DFT results

| crystal | system | method | remark | result |
|---|---|---|---|---|
| F/α-cristobalite SiO₂(101) at a coverage of 4.9 nm⁻² | etch step (*O)2SiF2 + FNO(g) → (*O)SiF3 + *ONO (FNO breaking the Si-O back bond; once the site has reacted with 1 HF), in-plane cell area of 1.63 nm² | r2SCAN+rVV10 | - | E_HOMO (slab, before reaction, vs. vacuum) -9.26 eV; E_LUMO − E_vac of the slab before reaction -2.27 eV; dipole change Δμ per cell along the outward surface normal (adsorbed-product state minus starting surface) 0.19 e Å |
| AlN(0001) face with θ_OH = 3/4 and θ_H₂O = 1/4 on the topmost Al sites | etch step *Al + *OH + HF(g) + H2O(g) → *Al-F + H2O(g) + H2O(g) (HF turning OH into H2O, with H2O as the proton's relay), in-plane cell area of 1.00 nm² | r2SCAN+rVV10 | one edge is a state of the slab's back; other bonds change too; the polar slab has an unscreened field; the surface is metastable, as it has a lower form | E_HOMO − E_vac of the slab (after the step, any gaseous product desorbed) -7.01 eV; lowest unoccupied energy level of the slab relative to vacuum after the reaction step and removal of any gaseous product -3.61 eV |
| hydroxylated α-Al₂O₃(0001) (15.3 μ-OH nm⁻²) after Cl-for-OH substitution at 5.1 nm⁻² | cell area 1.37 nm² | r2SCAN+rVV10 | a rebuilt layer, which a real surface needn't reach | E_VBM − E_vac of the slab -7.97 eV; LUMO energy of the slab with respect to the vacuum level -2.74 eV |
| Si(100)-(2×1):H with one H per dimer atom | inhibitor layer of aniline (bound by aniline → C6H6N* + H*, opening a bond of the surface), A = 1.18 nm², θ = 0.8 molecules nm⁻² | r2SCAN+rVV10 | this layer may not form | highest occupied state of the slab referenced to the vacuum level -5.15 eV; lowest unoccupied level of the slab relative to vacuum -3.45 eV |
| H-covered AlN(0001)-2×2 with N adatoms | neutral P atom on N's site, simulation cell of area 1.00 nm² | r2SCAN+rVV10 | its k-points omit Γ, so the gap may be too wide | highest occupied level of the slab (with P in the fourth atomic layer, relative to vacuum) -5.69 eV; lowest unoccupied level of the slab (with P in the fourth atomic layer, relative to vacuum) -2.00 eV; highest occupied level of the slab (with P in the sixth atomic layer, relative to vacuum) -5.95 eV; lowest unoccupied level of the slab (with P in the sixth atomic layer, relative to vacuum) -1.98 eV |
| bare buckled-dimer Ge(100), p(2×2) cell, following fluorine adsorption to 1.6 × 10¹⁴ cm⁻² | cell area 1.28 nm² | HSE06//r2SCAN+rVV10 | r2SCAN+rVV10 missed its lab check on level shifts | E_VBM − E_vac of the slab -5.69 eV; LUMO energy of the slab with respect to the vacuum level -4.84 eV |
| amorphous Si₃N₄ surface terminated with 4.3 NH₂ and 4.3 NH per nm² | etch step (*N)2SiF2 + HF(g) → (*N)SiF3 + *NH (HF breaking the Si-N back bond, with a neighbouring group of the surface as the proton's relay; once the site has reacted with 1 HF; the site also has a dative bond to *NH), at the Si that starts bonded to F at 1.64, F at 1.68, N at 1.86, N at 1.96 and N at 1.97 Å, whose 1.86 Å bond breaks, 1.16 nm² cell | r2SCAN+rVV10 | one patch of a glass that a learned potential made; one site of one small amorphous model; the surface is metastable, as it has a lower form | E_HOMO (slab, before reaction, vs. vacuum) -5.22 eV; E_LUMO − E_vac of the slab before reaction -1.50 eV; dipole change Δμ per cell along the outward surface normal (TS minus starting surface) 0.01 e Å; charge q on the reacting Si at the TS geometry by Hirshfeld partitioning 0.61 e |
| fluorinated monoclinic ZrO2(-111), with 18.0 F per nm² | etch step *ZrF4 + *O + HF(g) + HF(g) → *ZrF4-F + *O-H + HF(g) (HF splitting its H-F bond over ZrF4 and O, with a second HF as the proton's relay), at a site with one Zr that starts bonded to O at 1.97, O at 1.99, O at 2.24, F at 2.02, F at 2.07, F at 2.16 and F at 2.36 Å, 1.33 nm² cell | r2SCAN+rVV10 | the surface is metastable, as it has a lower form | E_HOMO (slab, before reaction, vs. vacuum) -9.62 eV; E_LUMO − E_vac of the slab before reaction -4.91 eV; dipole change Δμ per cell along the outward surface normal (TS minus starting surface) -0.05 e Å |
| amorphous HfO₂ with an OH coverage of 6.7 nm⁻² | cell area 1.20 nm² | HSE06//r2SCAN+rVV10 | one patch of a glass that a learned potential made | E_VBM − E_vac of the slab -6.37 eV; LUMO energy of the slab with respect to the vacuum level -1.06 eV |
| initially bare wurtzite ZnO(101̄0) in which 4.5 O per nm² have been substituted by S | cell area 1.34 nm² | r2SCAN+rVV10 | - | E_VBM − E_vac of the slab -5.70 eV; LUMO energy of the slab with respect to the vacuum level -5.25 eV |